First-principles data

When Ga5P2AsSb2 [I-4m2] (-2% biaxial strain in the (001) plane) is calculated with r²SCAN, the lattice strain perpendicular to the (001) planes is 1.708 %.
When RhLiCs2F6 [Fm-3m] (on the lattice of Rb2LiRhF6) is calculated with r²SCAN, the median of the energy distribution of optical transitions is 12.94 eV.
We ran HSE on Mn2Mg2S3Se [R3m] (on the lattice of Mg2Cd2S3Se) and found that its mean distance to the closest neighbouring atom is 2.505 Å and its mean distance between the manganese site and the 4 closest atoms is 2.534 Å.
When Bi2Sr3Se6 [R-3m] is calculated with HSE06+D3(BJ), the calculated band gap Eg is 1.27 eV.
When Pd4Mo [I4/mmm] is calculated with vdW-DF-cx, the density of states within about 0.2 eV of the Fermi energy is 1.013 states/eV per atom.
We ran r²SCAN on SnBa4Ge3O12 [P1] (-1% biaxial strain in the (001) plane) and found that its calculated min. direct gap is 3.531 eV.
When Co6PdNi [Pmm2] is calculated with LDA (VWN), the density of states within about 0.2 eV of the Fermi energy is 1.018 states/eV per atom, the spin polarization near the Fermi level is -68.84 % and the largest local magnetic moment (spin contribution) is 1.710 μ_B.
We ran r²SCAN on FeHfSr2O6 [Fm-3m] and found that its volume per atom is 12.1 Å³/atom.
We ran BEEF-vdW on Ag2Bi2ZrO4Se2 [I4/mmm] and found that its median of the energy distribution of optical transitions is 3.850 eV.
When F [Cmce] is calculated with vdW-DF-cx (remark: doubtful: it relaxed to a cell whose proportions differ from the given one's by over 8%), the volume per atom is 14.5 Å³/atom.
When ScAgTeSe [P2/m] is calculated with HSE, the calculated min. direct gap is 1.028 eV.
When Pt2MoW [P4/mmm] is calculated with r²SCAN, the mass density is 18.21 g/cm3, the mean distance to the closest neighbouring atom is 2.715 Å, the a-axis lattice constant is 2.715 Å, the lattice parameter c is 8.291 Å and the mean distance between the platinum site and the 12 closest atoms is 2.788 Å.